Computed values

PdAsO4 [I41md], Sn substituting for As, 1 in 6
functional: OFR2
density of states within about 0.4 eV of the Fermi level: 0.301 states/eV per atom

L10 CoPt [P4/mmm], Zr substituting for Co, 1 in 16
functional: PBEsol
density of states within about 0.4 eV of the Fermi level: 1.127 states/eV per atom
spin polarisation near the Fermi level: -57.90 %
net spin moment of the cell: 32.97 μB
largest spin moment on one atom: 1.932 μB

PdPtGe [P63mc], (10-10) surface, 3.5 Å film
functional: HSE06
remark: doubtful
work function: 4.80 eV

LuNbO8Si2 [No. 82], Sb-for-Si substitution (site 2 of 2), sublattice concentration 1/8
functional: r2SCAN+D3(BJ)
net spin moment of the cell: 1 μB
largest spin moment on one atom: 0.158 μB

GeSbTe3 [No. 160], nanosheet, 2-layer-thick film
functional: HSE06
calculated band gap: 0.00 eV

Ge7Ni2Os2SiY4 [No. 8]
functional: PET-OMat-S (machine-learned potential)
bulk modulus: 98 GPa

(0 0 1)-oriented Ba3Cl2Sn surface [No. 71], 13.7 Å slab
functional: MS-B86bl
electron affinity: 1.05 eV

Y3AsS2 [P-3m1], (11-20) surface, 9.8 Å film
functional: r2SCAN
mean distance to the nearest neighbour: 2.727 Å
distance between the film's outermost nuclei: 8.433 Å
shortest distance between two atoms: 2.633 Å

ClGdO [No. 129], Se-for-Cl substitution, sublattice concentration 1/8
functional: r2SCAN
net spin moment of the cell: 57 μB
largest spin moment on one atom: 6.923 μB

(11-20)-oriented ClF2K surface [No. 166], 6.5 Å slab
functional: r2SCAN+D3(BJ)-ATM
calculated smallest direct gap: 3.634 eV

Mo2Nb3W, (010) thin film, ~8 Å slab cut parallel to the {100} planes of the tetragonal parent structure
functional: optB88-vdW
work function: 3.89 eV

CsKO2 [No. 15], Ba-for-K substitution, sublattice concentration 1/8
functional: PBEsol
substitution energy: -0.43 eV

Zr3Ni2Si4 [C2/m], neutral Si vacancy (4-fold site), 27-atom cell, from the pure elements
functional: HSE06
remark: doubtful: it includes the strain energy of another functional's geometry
formation energy: 3.41 eV

AsB2P [No. 8], neutral As vacancy, 36-atom supercell under +1.2% (10-10) biaxial strain ({211} of the parent cubic lattice)
functional: r2SCAN
net spin moment of the cell: 1 μB
largest spin moment on one atom: 0.314 μB

CoSiTi [No. 129], neutral Co on the Si site, supercell of 24 atoms
functional: r2SCAN
mean outward shift of the defect site's first shell of neighbours: -0.039 Å
largest shift of a host atom: 0.165 Å

BiCa2S [No. 166]
functional: HSE06
calculated band gap: 0.00 eV

FeIr12Mn3 [No. 229]
functional: SevenNet-0 (machine-learned potential)
bulk modulus: 276 GPa

VMo3 [Fm-3m], Ti substituting for V, 1 in 8
functional: HISS
density of states within about 0.4 eV of the Fermi level: 0.401 states/eV per atom

chalcopyrite AgInTe2, Be-for-In substitution, sublattice concentration 1/8
functional: r2SCAN+rVV10
remark: doubtful
substitution energy: 0.70 eV

CaIn3 [No. 194], neutral B interstitial, supercell of 24 atoms
functional: LDA
density of states within about 0.4 eV of the Fermi level: 0.483 states/eV per atom

(1 0 0)-oriented Cu2MgZn4 surface [No. 139], 9.5 Å slab
functional: PBEsol
remark: doubtful
work function: 4.09 eV

Sc8S4AsSe7 [C2], close pair
functional: r2SCAN
interaction energy of the pair (negative for attraction): -1.219 eV

Cu2GaTe4Zn [No. 121], Co-for-Cu substitution, sublattice concentration 1/8
functional: PBEsol
density of states within about 0.4 eV of the Fermi level: 0.424 states/eV per atom
spin polarisation near the Fermi level: -2.47 %
net spin moment of the cell: 1.994 μB
largest spin moment on one atom: 1.661 μB

MnRu3 [No. 59]
functional: PET-OMat-S (machine-learned potential)
bulk modulus: 232 GPa